Computed values

[PBE0-D3(BJ)//ωB97X-D3(BJ)] the gas-phase dissociative electron attachment e⁻ + InClI2 → InI2⁻ + Cl (remark: not checked against measurements): thermochemical threshold energy at 0 K = 0.34 eV
[PBE0-D3(BJ)//ωB97X-D3(BJ)] dissociative electron attachment to gas-phase ReI3 yielding ReI2⁻ + I (remark: not checked against measurements): thermochemical threshold energy at 0 K = 0.05 eV
[B2GP-PLYP-D3(BJ)//ωB97X-D3(BJ)] gas-phase dissociative ionization e⁻ + InMe(tBu) → In(tBu)⁺ + CH3 + 2 e⁻ (remark: not checked against measurements): thermochemical threshold energy at 0 K = 7.42 eV
[B2GP-PLYP-D3(BJ)//ωB97X-D3(BJ)] dissociative (e,2e) reaction of gas-phase WF3Cl2 leading to neutral WF2Cl2 and the F⁺ ion (remark: not checked against measurements): thermochemical threshold energy at 0 K = 22.21 eV
[B2GP-PLYP-D3(BJ)//ωB97X-D3(BJ)] dissociative (e,2e) reaction of gas-phase PtOF leading to neutral PtO and the F⁺ ion (remark: not checked against measurements; a ground state's spin is unsure): thermochemical threshold energy at 0 K = 21.05 eV
[PBE0-D3(BJ)//ωB97X-D3(BJ)] gas-phase dissociative ionization e⁻ + ZrH(NHMe)3 → ZrH(NHMe)2⁺ + NHMe + 2 e⁻ (remark: not checked against measurements): thermochemical threshold energy at 0 K = 9.81 eV
[PBE0-D3(BJ)//ωB97X-D3(BJ)] gas-phase dissociative electron attachment e⁻ + HfF2(NMe2)2 → HfF(NMe2)2⁻ + F (remark: not checked against measurements): thermochemical threshold energy at 0 K = 6.49 eV
[PBE0-D3(BJ)//ωB97X-D3(BJ)] the gas-phase dissociative electron attachment e⁻ + Co(MeCp)(CO)2 → Co(MeCp)(CO)⁻ + CO (remark: not checked against measurements; the double hybrid and the other functionals disagree): thermochemical threshold energy at 0 K = 0.63 eV
[B2GP-PLYP-D3(BJ)//ωB97X-D3(BJ)] SbOBr + O⁻ channel of DEA to gaseous SbO2Br (remark: not checked against measurements): thermochemical threshold energy at 0 K = 0.82 eV
[r2SCAN-D4//ωB97X-D3(BJ)] Zr(OH)3 + Cl⁻ channel of DEA to gaseous ZrCl(OH)3 (remark: not checked against measurements): thermochemical threshold energy at 0 K = 1.57 eV
[B2GP-PLYP-D3(BJ)//ωB97X-D3(BJ)] gas-phase C2H⁺ production via e⁻ + HC3N → C2H⁺ + CN + 2e⁻, parent molecule: cyanoacetylene (remark: this method's mean absolute error is over its lab check's limit): thermochemical threshold energy at 0 K = 18.35 eV
[B2GP-PLYP-D3(BJ)//ωB97X-D3(BJ)] gas-phase dissociative ionization e⁻ + 4-MeOC6H4NH2 → C6H6N (SMILES Nc1cc[c]cc1) + OCH3⁺ (rearranged) + 2 e⁻, parent molecule: 4-methoxyaniline (remark: this method's mean absolute error is over its lab check's limit): thermochemical threshold energy at 0 K = 11.47 eV
[B2GP-PLYP-D3(BJ)//ωB97X-D3(BJ)] dissociative electron attachment to gas-phase Si(SiH3)Cl yielding Si(SiH3)⁻ + Cl (remark: not checked against measurements): thermochemical threshold energy at 0 K = 2.59 eV
[CCSD(T)//ωB97X-D3(BJ)] gas-phase ion-pair dissociation e⁻ + AlH3(OH2) → AlH2(OH2)⁺ + H⁻ + e⁻ (remark: not checked against measurements): thermochemical threshold energy at 0 K = 8.59 eV
[PBE0-D3(BJ)//ωB97X-D3(BJ)] the gas-phase dissociative ionization e⁻ + CoH(chd) → Co(chd)⁺ + H + 2 e⁻, chd: 1,3-cyclohexadiene (remark: not checked against measurements): thermochemical threshold energy at 0 K = 8.82 eV
[PBE0-D3(BJ)//ωB97X-D3(BJ)] the gas-phase dissociative electron attachment e⁻ + SeH(OEt) → Se(OEt) + H⁻ (remark: not checked against measurements): thermochemical threshold energy at 0 K = 2.29 eV
[B2GP-PLYP-D3(BJ)//ωB97X-D3(BJ)] gas-phase dissociative electron attachment e⁻ + Hf(MeCp)2(OMe) → Hf(MeCp)2 + OCH3⁻ (remark: not checked against measurements; a ground state's spin is unsure): thermochemical threshold energy at 0 K = 3.70 eV
[r2SCAN-D4//ωB97X-D3(BJ)] gas-phase EI fragmentation SnH2F2 + e⁻ → [SnH2F]⁺ + F + 2e⁻ (remark: not checked against measurements): thermochemical threshold energy at 0 K = 13.16 eV
[PBE0-D3(BJ)//ωB97X-D3(BJ)] gas-phase ion-pair formation e⁻ + AlCl(NMe3) → AlCl⁻ + NMe3⁺ + e⁻ (remark: not checked against measurements): thermochemical threshold energy at 0 K = 7.95 eV
[ωB97M-V//ωB97X-D3(BJ)] gas-phase GaH⁺ production via e⁻ + GaH(OH2) → GaH⁺ + H2O + 2e⁻ (remark: not checked against measurements): thermochemical threshold energy at 0 K = 8.71 eV
[ωB97M-V//ωB97X-D3(BJ)] the gas-phase dissociative ionization e⁻ + OsI3 → OsI2 + I⁺ + 2 e⁻ (remark: not checked against measurements; includes a large, rough spin-orbit shift): thermochemical threshold energy at 0 K = 12.11 eV
[PBE0-D3(BJ)//ωB97X-D3(BJ)] gas-phase dissociative ionization e⁻ + MnMe(CO)4 → MnMe(CO)3 + CO⁺ + 2 e⁻ (remark: not checked against measurements; a ground state's spin is unsure): thermochemical threshold energy at 0 K = 15.46 eV
[B2GP-PLYP-D3(BJ)//ωB97X-D3(BJ)] gas-phase dissociative ionization e⁻ + SiH3(NHtBu) → SiH3 + NHtBu⁺ (rearranged) + 2 e⁻ (remark: not checked against measurements): thermochemical threshold energy at 0 K = 9.01 eV
[PBE0-D3(BJ)//ωB97X-D3(BJ)] the gas-phase ion-pair formation e⁻ + AlMe3(NCMe) → AlMe2(NCMe)⁺ + CH3⁻ + e⁻, NCMe: acetonitrile (remark: not checked against measurements): thermochemical threshold energy at 0 K = 8.16 eV
[PBE0-D3(BJ)//ωB97X-D3(BJ)] the gas-phase dissociative electron attachment e⁻ + RhCp(CO)(OH2) → Rh(CO)(OH2)⁻ + Cp (remark: not checked against measurements): thermochemical threshold energy at 0 K = 1.69 eV
[r2SCAN-D4//ωB97X-D3(BJ)] the gas-phase dissociative ionization e⁻ + TaO2Cl → TaO2 + Cl⁺ + 2 e⁻ (remark: not checked against measurements): thermochemical threshold energy at 0 K = 17.61 eV
[B2GP-PLYP-D3(BJ)//ωB97X-D3(BJ)] the gas-phase dissociative ionization e⁻ + IrCp(CO)(OH2) → Ir(CO)(OH2)⁺ + Cp + 2 e⁻ (remark: not checked against measurements): thermochemical threshold energy at 0 K = 10.90 eV
[r2SCAN-D4//ωB97X-D3(BJ)] gas-phase ion-pair formation e⁻ + MoCpMe2 → MoCpMe⁺ + CH3⁻ + e⁻ (remark: not checked against measurements; a ground state's spin is unsure): thermochemical threshold energy at 0 K = 8.43 eV
[CCSD(T)//ωB97X-D3(BJ)] gas-phase dissociative ionization e⁻ + BF3(SMe2) → BF3 + Me2S⁺ + 2 e⁻ (remark: not checked against measurements): thermochemical threshold energy at 0 K = 9.02 eV
[r2SCAN-D4//ωB97X-D3(BJ)] the gas-phase dissociative ionization e⁻ + SiI(OMe)3 → SiI(OMe)2 + OCH3⁺ (rearranged) + 2 e⁻ (remark: not checked against measurements): thermochemical threshold energy at 0 K = 12.18 eV
[ωB97M-V//ωB97X-D3(BJ)] gas-phase ion-pair formation e⁻ + TaCl4(dmae) → TaCl3(dmae)⁺ + Cl⁻ + e⁻, dmae: 2-dimethylaminoethoxo (remark: not checked against measurements): thermochemical threshold energy at 0 K = 6.40 eV
[B2GP-PLYP-D3(BJ)//ωB97X-D3(BJ)] gas-phase ion-pair formation e⁻ + HfCpBr → HfBr⁺ + Cp⁻ + e⁻ (remark: not checked against measurements; a ground state's spin is unsure): thermochemical threshold energy at 0 K = 9.84 eV